## N in place of one Sc atom 4.8 Å below the Sc-terminated ScSi(010) surface, axes c < a < b, N relaxes off the site
r2SCAN+rVV10 on rescaled rev-vdW-DF2 geometries results
remark: the same calculation in rev-vdW-DF2 missed its lab check on pure metals; run without spin, though it may be magnetic; metastable, as the impurity lies lower away from the site
formation energy of substitutional N at the Sc site relative to NH₃(g) − 3/2 H₂(g) and Sc(s): 3.85 eV